Crystal & Symmetry & Theory & Field gradient Vzz (Pb) [×10²¹ V/m²] & Field gradient's asymmetry (Pb) & Field gradient Vzz (I) [×10²¹ V/m²] & Field gradient's asymmetry (I) & Quadrupole coupling size (I) [MHz] & Highest NQR line (I) [MHz] \\
\hline
monoclinic PbIBr$_2$ & C2/m & r2SCAN+rVV10 & -2.13 & 0.95 & 129 & 0.16 & 2154 & 643 \\